Computed values

We ran DFT-r2SCAN on K3LiSiO4 in #5 and found that its net magnetic moment μ is 0.0 Bohr magnetons per atom.